Computed values

PBE+U gives substitutional vanadium on the Sn site in ordered Sn0.5Ge0.5O2 [P-421m] (25% V) a total magnetization of the cell of 1 Bohr magnetons and a largest local magnetic moment (spin contribution) of 1.028 Bohr magnetons.

PBE+D4 gives the (101) surface of Bi2O2Se [I4/mmm] (3.7 Å film) an ionization potential of 5.08 eV. As measured, Bi2O2Se (I4/mmm) has an ionisation energy of 5.1 eV (n-type, valence band level).

SevenNet-0 (machine-learned potential) gives a neutral C interstitial in FeCoNi [I4mm] (27-atom cell, from the pure elements) (remark: doubtful: it relaxed to a cell whose proportions differ from the given one's by over 8%) a defect formation enthalpy ΔH_f of 0.36 eV.

WC gives substitutional In on the Sn site in a sheet of S2 Sn1 Zn1 (11.1% In) a total magnetization of the cell of 0.992 Bohr magnetons and a largest local magnetic moment (spin contribution) of 0.130 Bohr magnetons.

PBEsol gives substitutional Si on the Ge site in Ge2 Pd2 Sr1 [I4/mmm] (1 in 10) a density of states within about 0.4 eV of the Fermi energy of 0.544 states/eV per atom.

revPBE gives a neutral O-site vacancy in ordered Hf0.5Zr0.5O2 [I41/a] (24-atom cell, from the pure elements) a defect formation enthalpy ΔH_f of 5.90 eV.

LDA gives a two-dimensional structure of 1T-PtSe2 (1 layer) (remark: doubtful: it includes the strain energy of another functional's geometry) an enthalpy of formation of -0.31 eV atom⁻¹.

PBE gives a (100)-oriented surface of rutile IrO2 (4.5 Å film) a mean nearest-neighbour (NN) spacing of 1.958 Å, a film thickness t from the outermost nuclear positions of 4.096 Å and a smallest interatomic separation of 1.956 Å.

PBEsol predicts that a neutral Ag vacancy (site 2 of 2) in NaAgCl2 [P2/m] (24-atom cell) has a total magnetization of the cell of 0.999 Bohr magnetons and a largest local magnetic moment (spin contribution) of 0.219 Bohr magnetons.

PBEsol gives the (100) surface of CsTlP2S6 [Imm2] (14.2 Å film) a surface energy per unit area of 0.09 J/m^2.

PBEsol predicts that Co3Fe2Ni [Pmm2] has a length of lattice vector a of 2.465 Å, a cell parameter along the b axis of 3.488 Å, a cell length c of 7.457 Å, a mass per unit volume of 8.991 g cm⁻³, a mean nearest-neighbour (NN) spacing of 2.460 Å and an average distance between Ni and its 12 nearest neighbours of 2.477 Å.

PBEsol predicts that a (110)-oriented surface of Ni1 Ru1 [P4/mmm] (7.2 Å film) has a vacuum work function of 5.09 eV.